Simulation summary

1. Ga4PBi2Sb (I-42m), +1.5% uniaxial strain along [001]: DFT (PBEsol) mean transverse strain -0.473 %
2. Ga3AlN4 (P3m1), -1.6% uniaxial strain along [0001]: DFT (PBEsol) mean transverse strain 0.332 %
3. Sr4PtO6 (R-3c), -1% uniaxial strain along [1-100]: DFT (PBEsol) mean transverse strain 0.293 %
4. Ge3Si (P3m1), -2.4% uniaxial strain along [1-100]: DFT (PBEsol) mean transverse strain 0.519 %
5. Mg2TiSiO6 (R3), -1.2% uniaxial strain along [11-20]: DFT (PBEsol) mean transverse strain 0.344 %
6. Mg3ZnSn2O8 (R-3m), +1.6% uniaxial strain along [0001]: DFT (PBEsol) mean transverse strain -0.398 %
7. Mg3InGaO6 (R3m), -1.5% uniaxial strain along [0001]: DFT (PBEsol) mean transverse strain 0.447 %
8. CoPdSi4 (R-3m), -3% uniaxial strain along [0001]: r2SCAN meta-GGA mean transverse strain 1.187 %